DFT results

When the surface reaction CH₃NC(CH₃)(O)NCH₃_ads → CH₃NC(CH₃)O_ads + CH₃N_ads over Rh(111) is calculated with r2SCAN+rVV10//rev-vdW-DF2 (remark: the same calculation in rev-vdW-DF2 missed its lab check; the slab's lower magnetic state isn't used), the activation barrier relative to the adsorbed reactant is 0.29 eV. When the reaction Pt(CH3)2(Cp)* → Pt(CH3)(Cp)* + CH3* on Si-terminated PtSi(011) (axes b < a < c) is calculated with RPBE//rev-vdW-DF2 (remark: this method puts whole depositions too far uphill; the surface itself rearranges), the ΔE of reaction with adsorbates at infinite separation is -1.15 eV. We ran r2SCAN-D4//PBE0-D3(BJ) on the gas-phase reaction TiF3Cl → TiF3 + Cl and found that its ΔH_diss(298 K) of the bond is 427.0 kJ/mol. We ran transition-state theory on r2SCAN+rVV10 on the reaction SiCl4 → SiCl3* + Cl* (opening one of the surface's Si-Si bonds) on dimerized Si(100)-(2×1) surface saturated with one Cl atom per dimer atom (1.18 nm² supercell, gas pressure 10 Pa) (remark: this method missed its lab check on sticking probabilities) and found that its kB T² d ln k/dT for the reaction from the adsorbed state at 250 °C is 3.85 eV, its log10 of the attempt frequency for reaction from the adsorbed state in s⁻¹ at 250 °C is 12.1, its log k (base 10, k in s⁻¹) for the surface reaction from the adsorbed state at 250 °C is -25.0, its log10 kr (reverse reaction, kr in s⁻¹) at 250 °C is -3.0 and its log10 of the forward turnover frequency in s⁻¹ at 250 °C, neglecting the reverse reaction is -34.8. When the Σ3 asymmetric tilt grain boundary in face-centred cubic aluminum that joins an (771) plane to an (113) plane about the [11̄0] tilt axis is calculated with LAK + Landauer transport (remark: the same calculation in r2SCAN missed its lab check), the areal resistance is 0.243 fΩ m², the R̄ (incident from (771) grain) is 22.9 %, the R̄ (incident from (113) grain) is 27.1 % and the Landauer conductance divided by cross-sectional area is 1.031 ×10¹⁵ S/m². We ran HSE06 hybrid DFT on F on O's site in amorphous In-Ga-Zn oxide (In:Ga:Zn = 1:2:1) (at an O site originally bonded to Ga at 1.83 Å, Zn at 1.91 Å, Ga at 1.97 Å, Fermi level at the conduction band minimum, against ½F2 and ½O2) (remark: a learned potential made the glass; not checked against measurements; one site in one model; may include the glass's own relaxation; the ion has left its site, so it's more like an interstitial near a neutral vacancy) and found that its defect formation energy, q = -1 is 0.36 eV. When the (110) surface of CoSi (P213) (outer planes as cut: CoSi/Co/Co/CoSi at depths of 0.0/0.7/0.9/1.6 Å) is calculated with RPBE//rev-vdW-DF2 (remark: not checked against measurements), the specific surface energy (at mid-range chemical potentials) is 2.3 J m⁻². We ran r2SCAN meta-GGA on an O atom (neighbours Zn at 1.89 Å (which has 4 O), Zn at 1.98 Å (5 O), In at 2.13 Å (6 O), In at 2.22 Å (4 O); 3.19 Å from the defect) at an O vacancy (charge 0; the missing O was bonded to 2 In and 2 Zn; nearest metals Zn at 1.5 Å, In at 1.9 Å, In at 2.4 Å, Zn at 2.6 Å and Zn at 3.0 Å) in amorphous In-Zn oxide (In:Zn = 1:3) (remark: such values missed their lab check; a learned potential made the glass; it may ionize in a larger cell; includes a lasting rearrangement of the glass; the sign means little, as η is near 1) and found that its ¹⁷O quadrupolar coupling constant C_Q is 2.48 MHz and its η (EFG) is 0.82. We ran RPBE at r2SCAN's lattice on H in an interstitial position (Hᵢ) in β-silicon nitride (charge state +1, C3 symmetry) and found that its length of the defect's H-N bond is 1.088 Å and its H...N separation between the hydrogen of the defect and the closest acceptor it points towards is 1.614 Å. We ran transition-state theory on r2SCAN+rVV10 on the reaction Si-O + H2O → Si-OH + H-O of one molecule with one Si-O bond in SiO₂ glass with six Si atoms per OH group (represented by Si₃₆O₇₅H₆) (representative scissile bond of 1.61 Å, attacked Si center 4-fold coordinated by O, departing O 2-fold by Si with a bond angle of 171°) (remark: not checked against measurements; the glass is a bond-switching model; rough, as the saddle's unstable mode wasn't resolved; no tunnelling or back reaction) and found that its log₁₀(k0/s⁻¹) at 900 °C, with the zero-point term absorbed into the prefactor k0 is 12.4. We ran HISS on Mg on the Hf site (Mg_Hf) in m-hafnium oxide (N↑ − N↓ equivalent to 2 μB at q = +2 and 1 μB at q = +1) (remark: the same atoms are lower as another defect; such values missed their lab check) and found that its energy of the effective phonon mode at charge +2, 1D configuration coordinate for the +2/+1 transition is 27 meV, its Franck–Condon shift dFC in charge state +1, from the geometry of charge state +2 is 1.47 eV, its Huang–Rhys S of the final charge state +1 after a vertical transition at the geometry of charge state +2 is 45, its energy of the effective phonon mode at charge +1, 1D configuration coordinate for the +2/+1 transition is 29 meV and its PL FWHM (0 K, electron capture, initial charge +2) is 0.55 eV. When the reaction Co(EtCp)2(g) + 4 SiH3Cl(g) → CoSi2(s) + 2 cyclo[C(CHCH3)CHCHCHCH](g) + 2 SiCl2(g) + 7 H2(g) is calculated with r2SCAN+rVV10//rev-vdW-DF2 (remark: this method missed its lab check, putting depositions too far uphill), the electronic reaction energy ΔEr is 4.09 eV, the reaction free energy ΔG(T = 200 °C, pi = 1 bar for each gas) is -0.10 eV, the reaction free energy ΔG(T = 300 °C, pi = 1 bar for each gas) is -0.85 eV and the reaction free energy ΔG(T = 400 °C, pi = 1 bar for each gas) is -1.61 eV. We ran harmonic transition-state theory on r2SCAN+rVV10//rev-vdW-DF2 on the surface reaction MoO(ads) → Mo(ads) + O(ads) on Mo(111) (remark: the same calculation in rev-vdW-DF2 missed its lab check on barriers) and found that its log10 k_fwd (s⁻¹) at 200 °C is 2.1, its log10 k_fwd (s⁻¹) at 300 °C is 4.0, its log10 k_fwd (s⁻¹) at 400 °C is 5.4 and its log10 of the reverse reaction rate per site in s⁻¹ at unit coverages and 300 °C is 6.0. We ran PBE0-D3(BJ) on the gas-phase reaction ScEt3 → ScHEt2 + C2H4 (remark: not checked against measurements; the saddle lies below the separated products) and found that its one-step enthalpic barrier at 298 K is 80.7 kJ/mol and its Δ‡S (one step, 298 K, 1 bar) is -24 J/(mol K). When regular O atom near the a-Al₂O₃/a-InGaZn₄O₇ interface (3.8 Å into the amorphous InGaZn4O7 from interface 2, total charge +1, reaction: among the atoms of O-H, a step that breaks Zn-O, Zn-O and O-H and forms Zn-O and O-H) is calculated with r2SCAN meta-GGA (remark: one path at one site in one model; a more direct path may be much lower; not checked against measurements), the forward barrier height is 1.14 eV and the reverse energy barrier is 0.68 eV. We ran r2SCAN+rVV10 on polar orthorhombic (Pca21) ZrO2 with Ba on 3.12% of the cation sites and compensating vacancies on 1.56% of the O sites (clamped to the polar phase's (111) plane at -1% biaxial strain, in its own lowest orientation, one quasi-random Zr31BaO63 cell) (remark: not checked against measurements) and found that its shortest cell edge in the pseudocubic setting is 5.043 Å, its intermediate pseudocubic lattice parameter is 5.088 Å and its largest pseudocubic lattice parameter is 5.268 Å. We ran transition-state theory on optB88-vdW//r2SCAN+rVV10 on Mo(CO)6 adsorbed on a full inhibitor layer of pyridine (bound by pyridine → C5H4N* + ½ H2; 4.7 per nm²) on clean W(110) surface (1.48 nm² supercell, gas pressure 10 Pa) (remark: not checked against measurements; with estimated vibrations) and found that its log10 θ_mol,eq (fractional, non-reactive) at 250 °C is -8.1. We ran ωB97M-V//ωB97X-D3(BJ) on the gas-phase dissociation CoMe(CO)⁺ → Co(CO) + CH3⁺ (remark: not checked against measurements; spin-contaminated) and found that its dissociation energy at 0 K is 4.81 eV. We ran r2SCAN+rVV10 on one Cd atom on a freestanding ML h-BN membrane with a single B-site vacancy (V_B) (relaxed adsorption geometry) (remark: this method missed its lab check) and found that its out-of-plane distance from the center plane of the sheet is 1.54 Å. We ran ωB97X-D3(BJ) on gaseous GeHMeCl (name: chlorohydrido(methyl)germanium) and found that its Ge partial atomic charge (Hirshfeld) is 0.29 e, its Hirshfeld charge of the monatomic H ligand on the Ge center is -0.05 e, its Hirshfeld fragment charge of the CH3 ligand is -0.05 e, its Cl partial atomic charge (Hirshfeld) is -0.19 e, its Hirshfeld spin density on Ge is 0.72 and its Hirshfeld spin population of the monatomic H ligand on the central Ge is 0.07. We ran B3LYP-D4/C-PCM on the first transition state in the aqueous cleavage of the Si-H bond of SiH(GeH3)2-H (a cluster model of SiGe) by F⁻ (3 further explicit waters, etchant at 1 mol/L, associative path; at this point: Si-F forms) and found that its Si(central)–H(leaving) bond length is 1.484 Å, its magnitude of the imaginary vibrational frequency is 92 cm⁻¹, its silicon–fluorine separation along the forming bond is 2.126 Å and its forming bond–leaving group bond angle is 82 deg. We ran r2SCAN-D4//ωB97X-D3(BJ) on the gas-phase ion-pair formation e⁻ + SiMeCl2 → SiMeCl⁺ + Cl⁻ + e⁻ (remark: not checked against measurements) and found that its thermochemical onset at 0 K is 8.40 eV. When an I atom (bonded to Zr, and to 3 Cu of the surface; one of 2 alike) of intact adsorbed ZrI4 on clean Cu(111) surface (θ = 1.14 nm⁻²) is calculated with r2SCAN ΔSCF on r2SCAN+rVV10 geometries (remark: not checked against measurements), the I 3d5/2 CLS vs. Zr-bonded I in gas-phase ZrI₄ (WF of the adsorbate-free surface added) is -1.56 eV, the I 3d5/2 initial-state shift vs. Zr-bound I in ZrI₄(g), adsorbate-free surface work function added is 0.77 eV and the final-state term of ΔBE(I 3d5/2) vs. I bonded to Zr in gas-phase ZrI₄, after adding the work function Φ of the adsorbate-free surface is -2.33 eV. We ran transition-state theory on HSE06-D3(BJ)//r2SCAN+rVV10 on the reaction [C2H5O]* + Ru(tmm)(CO)3 → [C2H5O]Ru(tmm)(CO)2* + CO (Ru(tmm)(CO)3 = tricarbonyl(trimethylenemethane)ruthenium) at a full inhibitor layer of ethanol (bound by EtOH + OH* → C2H5O* + H2O; 4.1 per nm²), less one molecule per cell, on OH-terminated amorphous TiO₂ (4.1 OH nm⁻²) (1.46 nm² supercell, gas pressure 10 Pa) (remark: not checked against measurements; an unconfirmed saddle; one patch of a glass that a learned potential made; with estimated vibrations) and found that its log10(r_net / s⁻¹) per site at 150 °C, competing reactions neglected is -13.5, its log10(r_net / s⁻¹) per site at 250 °C, competing reactions neglected is -11.1 and its log10(r_net / s⁻¹) per site at 350 °C, competing reactions neglected is -9.5. When Li on the Zn site neighboring N on the O site (Li_Zn–N_O) in monoclinic InGaZnO₄ (IGZO) (P2/m) (Ga and Zn ordered in rows, charge +3, spin 1/2, on the O site with 2 Ga and 2 Zn at a mean 1.99 Å, about C1 symmetry, nucleus: Zn with 4 O at 1.93 to 2.16 Å, 3.01 Å from the atom with the most spin) is calculated with PBEsol on HSE06 geometries (remark: the isotropic part lacks core polarization), the isotropic part of the zinc-67 hyperfine coupling is -0.15 MHz and the b(⁶⁷Zn) (hyperfine convention A∥ = a + 2b) is 0.35 MHz. When the Al(C₂H₅)Cl₂* fragmentation step giving AlCl₂* + C₂H₅* on a RhAl(110) slab with an Al/Rh mixed termination is calculated with optB88-vdW//rev-vdW-DF2 (remark: this method puts whole depositions too far uphill), the ΔE of reaction with adsorbates at infinite separation is 0.15 eV. We ran r2SCAN+rVV10 on the reaction O-[C4H12NSi]* + HfCp2Cl2 → O-Hf(C5H5)2Cl* + [C4H12NSi]Cl (HfCp2Cl2 = dichlorobis(cyclopentadienyl)hafnium) at a full inhibitor layer of bis(dimethylamino)dimethylsilane (bound by SiMe2(NMe2)2 + H* → SiC4H12N* + C2H7N; 2.1 per nm²), less one molecule per cell, on OH-terminated amorphous SiO₂ (4.1 OH nm⁻²) (cell footprint 1.45 nm²) (remark: not checked against measurements; a spectator ligand has slipped on or left its metal; one patch of a glass that a learned potential made; the reference layer relaxed to a lower form; the slab has a lower form) and found that its energy of the transition state with respect to the separated reactants is 2.20 eV and its ETS − EIS, with the adsorbed state as initial state (IS) is 3.06 eV. When the reaction O-H* + MoF6 → O-MoF5* + HF on amorphous MoO3 with 4.1 OH per nm² (a model of molybdenum's native oxide) (1.46 nm² cell, gas at 10 Pa) is calculated with transition-state theory on HSE06-D3(BJ)//r2SCAN+rVV10 (remark: r2SCAN+rVV10 missed its lab check on sticking probabilities; a higher saddle may lie on the way; an unconfirmed saddle; an upper limit; from a constrained structure, not a true saddle; one patch of a glass that a learned potential made), the kB T² d ln k/dT for the reaction from the adsorbed state at 250 °C is 0.73 eV, the log k (base 10, k in s⁻¹) for the surface reaction from the adsorbed state at 250 °C is 6.3 and the log10 of the reactive sticking coefficient at 250 °C is -11.8. When the aqueous cleavage of the Si-H bond of Si(SiH3)(NH2)(OH)-H (a cluster model of silicon with nitrogen) by F⁻ (extra explicit waters: 3, etchant: 1 M, mechanism: associative) is calculated with DLPNO-CCSD(T)/CBS//B3LYP-D4 plus ωB97M-V/SMD solvation (remark: this method missed its lab check), the ΔG‡ at 25 °C (maximum rise in G from the reactants or any prior minimum) is 79.8 kJ/mol and the log10(k_Eyring/s⁻¹) per bond at 25 °C with 1 mol/L etchant is -1.2. When an isolated neutral Ca–V atom pair (most stable electronic state found, plus sign indicates excess positive charge on the V side) is calculated with scalar-relativistic r2SCAN, the net electric dipole at a pair distance of 1.8 Å is -3.01 D, the net electric dipole at a pair distance of 2 Å is -1.50 D, the net electric dipole at a pair distance of 2.2 Å is -0.28 D and the net electric dipole at a pair distance of 2.4 Å is 0.30 D. When 3C-SiC (F-43m) with Ga on 3.7% of the C sites (1.8×10²¹ cm⁻³) (periodic array of neutral dopants, at the undoped r2SCAN lattice, no spin-orbit coupling) is calculated with HSE06 on r2SCAN geometries (remark: not checked against measurements; the valence band edge is ill-defined), the calculated mean energy of the second-lowest majority-spin impurity band in the gap (above the valence band edge) is 1.17 eV, the calculated bottom of the second-lowest majority-spin impurity band in the gap (above the valence band edge) is 0.71 eV, the calculated top of the second-lowest majority-spin impurity band in the gap (above the valence band edge) is 1.46 eV, the filling of the second-lowest majority-spin impurity band in the gap is 100 %, the share on Ga of the second-lowest majority-spin impurity band in the gap is 30 % and the weight of the second-lowest majority-spin in-gap impurity band on the atoms neighboring Ga is 25 %. When the model's 9 Hf atoms bonded to six O in the amorphous HfO2 in a stack of pair of Ru(0001) electrodes separated by amorphous HfO₂ is calculated with PBEsol on r2SCAN geometries (remark: atoms' shifts narrowly missed their lab check; one small model of the interface; the stack has a lower, rebuilt form; the shift's zero is unsure by a few tenths of an eV; the frozen core made Hf's shifts 21% too large in test molecules), the average initial-state Hf 4f core-level shift relative to the mean line in amorphous HfO₂ 3 to 5.5 Å from the metal is -0.05 eV, the lowest hafnium 4f core-level binding-energy shift (initial state) from the average over the amorphous HfO₂ region 3 to 5.5 Å from the metal is -0.42 eV and the highest Hf 4f binding energy shift in the initial-state approximation, relative to the average binding energy in amorphous HfO₂ at 3–5.5 Å from the metal is 0.21 eV.